Relaxed structures from a DFT study of the aqueous cleavage of the Si-Si bond of SiH(OH)-Si on an edge of a ten-atom cage cut from silicon and capped with H, as on a (100) face (a cluster model of silicon) by acid hydrolysis with H3O⁺; 3 further explicit waters

They can include metastable forms and fragments. Learned potentials proposed many of the starting structures.

The reactants' complex (25 H, 5 O and 10 Si atoms, charge +1, singlet), relaxed in B3LYP-D4 in a continuum of water:
40
pbc="F F F"
O -0.486 1.659 1.631
Si 0.641 1.427 0.405
Si -0.207 2.115 -1.676
Si -2.049 0.785 -2.269
Si -1.41 -1.474 -2.339
Si 0.251 -1.729 -3.98
Si 2.112 -0.403 -3.44
Si 1.466 1.849 -3.305
Si 2.959 -1.082 -1.36
Si 1.308 -0.825 0.292
Si -0.554 -2.144 -0.257
O -2.927 0.516 1.685
O -2.255 -0.337 4.228
O 1.986 -0.278 4.514
O -0.156 1.105 4.143
H -0.193 1.387 3.167
H 1.792 2.279 0.802
H -0.616 3.548 -1.6
H -3.158 0.975 -1.295
H -2.545 1.199 -3.612
H -2.592 -2.316 -2.688
H -0.29 -1.326 -5.308
H 0.663 -3.158 -4.068
H 3.166 -0.559 -4.485
H 2.646 2.692 -2.963
H 0.944 2.306 -4.622
H 4.155 -0.268 -1.007
H 3.379 -2.51 -1.424
H 1.854 -1.253 1.615
H -0.167 -3.581 -0.312
H -1.603 -1.994 0.79
H -1.389 1.25 1.544
H -3.118 -0.162 1.017
H -3.66 1.149 1.621
H -2.6 -0.138 3.324
H -2.082 -1.292 4.235
H 2.257 -0.719 3.692
H 2.746 0.271 4.768
H -0.969 0.476 4.256
H 0.701 0.561 4.281

The products' complex (25 H, 5 O and 10 Si atoms, charge +1, singlet), relaxed in B3LYP-D4 in a continuum of water:
40
pbc="F F F"
O -2.67 -1.958 -1.396
Si -1.991 -0.981 -0.215
Si 0.119 -0.471 -1.123
Si -0.13 1.413 -2.507
Si 0.186 3.439 -1.369
Si 2.391 3.408 -0.563
Si 2.572 1.802 1.138
Si 1.9 -0.337 0.415
Si 1.233 2.512 2.928
Si -0.987 2.344 2.202
Si -1.362 3.764 0.37
O 0.615 -4.407 -0.773
O -1.413 -4.224 -2.165
O -0.009 -3.657 1.624
O -1.955 -1.745 1.241
H -3.629 -2.11 -1.373
H -2.888 0.181 -0.028
H 0.448 -1.622 -2.015
H -1.482 1.367 -3.132
H 0.876 1.345 -3.604
H 0.027 4.555 -2.347
H 3.315 3.088 -1.687
H 2.774 4.74 -0.019
H 3.993 1.695 1.58
H 3.074 -0.968 -0.254
H 1.58 -1.17 1.609
H 1.457 1.651 4.122
H 1.563 3.916 3.294
H -1.968 2.63 3.285
H -1.241 5.17 0.846
H -2.745 3.577 -0.151
H 0.395 -4.104 0.177
H 1.305 -3.811 -1.118
H -0.267 -4.304 -1.397
H -1.187 -4.163 -3.107
H -1.897 -3.386 -1.942
H -0.299 -4.41 2.167
H 0.744 -3.268 2.101
H -1.269 -2.434 1.406
H -1.177 0.933 1.779

The products' complex (25 H, 5 O and 10 Si atoms, charge +1, singlet), relaxed in B3LYP-D4 in a continuum of water:
40
pbc="F F F"
O 1.649 1.954 -2.457
Si 0.094 1.723 -1.73
Si 0.458 1.608 0.581
Si 1.77 -0.248 1.21
Si 0.643 -1.921 2.407
Si -0.553 -0.88 4.137
Si -2.334 0.341 3.223
Si -1.613 1.957 1.667
Si -3.776 -1.138 2.109
Si -2.594 -1.968 0.264
Si -0.754 -3.206 1.026
O 3.208 -0.06 -2.563
O 2.063 3.457 -4.385
O 0.919 -1.759 -2.509
O -0.601 0.425 -2.428
H 1.804 2.607 -3.287
H -0.645 2.927 -2.162
H 1.28 2.821 0.867
H 2.847 0.285 2.092
H 2.425 -0.821 0.005
H 1.684 -2.818 2.99
H -1.087 -1.896 5.086
H 0.362 0.021 4.892
H -3.07 1.053 4.307
H -1.507 3.271 2.361
H -2.66 2.1 0.617
H -5.003 -0.417 1.672
H -4.184 -2.254 3.007
H -3.449 -2.793 -0.634
H -1.244 -4.387 1.79
H 0.045 -3.712 -0.128
H 2.33 1.178 -2.489
H 3.775 -0.075 -3.352
H 3.81 -0.141 -1.804
H 1.412 3.332 -5.096
H 1.992 4.394 -4.132
H 1.804 -1.336 -2.496
H 0.916 -2.371 -1.757
H -2.094 -0.8 -0.508
H -0.122 -0.451 -2.394

An intermediate (25 H, 5 O and 10 Si atoms, charge +1, singlet), relaxed in B3LYP-D4 in a continuum of water:
40
pbc="F F F"
O 2.552 -0.567 -1.636
Si 2.354 -1.356 -0.159
Si 2.184 0.17 1.622
Si 0.65 -0.517 3.279
Si -1.422 0.599 3.364
Si -1.135 2.879 2.899
Si -0.29 3.094 0.721
Si 1.934 2.363 0.809
Si -1.519 1.803 -0.807
Si -1.604 -0.469 -0.209
Si -2.872 -0.315 1.757
O -1.031 -1.794 -3.478
O 0.756 0.083 -3.331
O 0.432 -3.638 -2.393
O 0.988 -2.269 -0.376
H 3.327 0.003 -1.771
H 3.479 -2.307 0
H 3.538 0.113 2.256
H 1.344 -0.322 4.586
H 0.428 -1.983 3.13
H -1.933 0.442 4.76
H -0.208 3.523 3.873
H -2.45 3.572 3.017
H -0.274 4.536 0.329
H 2.705 3.263 1.714
H 2.576 2.441 -0.534
H -0.799 1.99 -2.117
H -2.823 2.506 -1.025
H -2.647 -0.915 -1.229
H -3.279 -1.665 2.255
H -4.126 0.503 1.755
H -1.436 -1.929 -4.353
H 0.06 -0.658 -3.421
H -1.761 -1.567 -2.867
H 1.465 -0.192 -2.635
H 0.286 0.871 -2.981
H -0.067 -4.439 -2.145
H -0.198 -3.009 -2.886
H 0.107 -1.718 -0.255
H 0.709 -3.125 -1.515
